First-principles data

Na3AuI2 in I4/mmm by PBEsol => minimum optical phonon frequency ω_min at the Γ point (imaginary modes negative) 20.15 cm-1, mean clamped-ion dielectric constant 4.238, zero-frequency electronic refractive index (directional average) 2.059, optical anisotropy Δn (n_e − n_o) -0.025
rhombohedral BaMgC2O6 in #148 by MACE-MPA-0+D3(BJ) (machine-learned potential) => minimum optical phonon frequency ω_min at the Γ point (imaginary modes negative) 54.38 cm-1
Rb3NbSe4 in I-43m by PET-OMat-S (machine-learned potential) => minimum optical phonon frequency ω_min at the Γ point (imaginary modes negative) 34.74 cm-1
tetragonal YAg2Zn2 in #139, (110) plane strained biaxially by +2.4%, remaining dimensions unchanged by PET-OMat-S (machine-learned potential) => minimum optical phonon frequency ω_min at the Γ point (imaginary modes negative) 74.51 cm-1
tetragonal Mg3Cu2In in #123, (001) plane strained biaxially by +1.5%, remaining dimensions unchanged by PET-MAD-S 1.6 (machine-learned potential) => minimum optical phonon frequency ω_min at the Γ point (imaginary modes negative) 64.57 cm-1
In4GaAs5 in I-4 by MACE-MPA-0 (machine-learned potential) => minimum optical phonon frequency ω_min at the Γ point (imaginary modes negative) 61.89 cm-1
orthorhombic silver(III) oxide (Ag2O3) in #43 by r2SCAN => minimum optical phonon frequency ω_min at the Γ point (imaginary modes negative) 107.8 cm-1
rhombohedral RbBrF2 in #166, biaxially strained by -1.5% in the (0001) plane by r²SCAN+D3(BJ) => minimum optical phonon frequency ω_min at the Γ point (imaginary modes negative) 72.00 cm-1, mean clamped-ion dielectric constant 2.142, zero-frequency electronic refractive index (directional average) 1.464, optical anisotropy Δn (n_e − n_o) 0.206
tetragonal RuPd2NiGe2 in #115 by PBEsol => minimum optical phonon frequency ω_min at the Γ point (imaginary modes negative) 81.76 cm-1
hexagonal VNbC2 in #187, at the lattice parameters of TaNbC2 by HSE06 => minimum optical phonon frequency ω_min at the Γ point (imaginary modes negative) 235.9 cm-1
tetragonal germanium carbide (GeC) in #136, at the lattice parameters of SiC by PET-OMAD-S+D3(BJ) (machine-learned potential) => minimum optical phonon frequency ω_min at the Γ point (imaginary modes negative) -68.13 cm-1
BAl6P6As in R3m by PET-OMAD-S (machine-learned potential) => minimum optical phonon frequency ω_min at the Γ point (imaginary modes negative) 48.29 cm-1